DFT results

r²SCAN+rVV10 gives the band of the antisymmetric Si-O stretch of O bonded to two Si (one mode per cell) at the reacting site before the step O-SiMe3* + BCl3 → O-BCl2* + SiMe3Cl (earlier: SiMe3(NMe2) binds at O-H and loses NMe2 as HNMe2) on (101) surface of α-cristobalite SiO2 with 4.9 Q³ silanols/nm² (cell area 1.6 nm²) (remark: such values missed their lab check in r2SCAN+rVV10) a harmonic vibrational frequency of 1086 cm-1 and a harmonic frequency with H replaced by D of 1086 cm-1.